Simulation summary

Task: estimate the PBEsol result for the (100) surface of Ti8Si (I4/mmm) (17.2 Å film).
Answer: surface energy 2.2 J/m2

Task: estimate the optB88-vdW result for V_Ba⁰ in Ba2Ag3In4Ga (P-4m2) (30-atom supercell, referenced to the pure elements).
Answer: formation energy 3.2 eV

Q: What does rVV10 give for a 2D sheet of PtInF6 (C2/m) (2-layer slab)?
A: The cleavage energy is 0.3 J/m2.

Q: What does PBEsol give for Rh_Sb⁰ in Ba6RhSb2 (P31m) (27-atom supercell, referenced to the pure elements)?
A: The formation energy is 2.7 eV.

Q: What does PBEsol give for YMoN3 (Pmc21)?
A: The volume is 13 Å³/atom.

Q: What does vdW-DF-cx give for the (10-10) face of Pt2Pd7 (P-62m) (6.6 Å thin film)?
A: The work function is 5.5 eV.

Q: What does PET-OMAD-S (machine-learned potential) give for Zr2V2MoIr (Cmcm)?
A: The transverse speed of sound in a polycrystal is 2.217 km/s and the elastic Debye temperature is 293.1 K.

Q: What does r²SCAN+D3(BJ)-ATM give for Sr2InGa3O8 (R-3m)?
A: The volume is 13 Å³/atom.

Q: What does PBEsol give for the (10-10) face of ordered Sn0.5Ge0.5 (P6_3mc) (film thickness: 7.5 Å, termination: H)?
A: The surface energy relative to the bulk and H2 molecules is 0.362 J/m².

Task: estimate the r²SCAN result for Sr_Rb in vacancy-ordered double perovskite Rb2PtCl6 (Fm-3m) (substitution level 1/8) (remark: doubtful).
Answer: net spin moment of the cell 0.250 μB and largest spin moment on one atom 0.033 μB

Task: estimate the HISS result for Pb_In in In2MnTeO8 (Cmmm) (substitution level 1/4) (remark: doubtful).
Answer: computed widest gap near the Fermi level 1.094 eV

Task: estimate the LDA result for the (0 1 0) face of Ba2GeNAs (P2_1/m) (10.4 Å thin film).
Answer: computed band gap 0.3 eV

Task: estimate the r²SCAN result for Rh substituting for Sn in Cu2HgSnTe4 (I-42m) (1 in 4).
Answer: lattice constant a 6.236 Å, lattice constant c 12.14 Å, mean distance from the doped site to its 4 nearest neighbours 2.546 Å and change in volume per atom -2.564 %

Q: What does PET-MAD-S 1.6 (machine-learned potential) give for Sb_As (site 3 of 7) in In4GaAl2As7 (Cm) (substitution level 1/21)?
A: The substitution energy is 0.6 eV.

Q: What does r²SCAN give for Si_N (next to 3 In and 1 Sc) in Sc2In3AlN6 (P31m) (substitution level 1/18)?
A: The computed widest gap near the Fermi level is 0.565 eV and the computed gap between filled and empty levels is 0.000 eV.

Q: What does r²SCAN give for Ga_Sb in Au2Sb (P6_3/mmc) (substitution level 1/8)?
A: The lattice constant a is 4.111 Å, the lattice constant c is 8.821 Å, the mean distance from the doped site to its 6 nearest neighbours is 2.711 Å and the change in volume per atom is -1.908 %.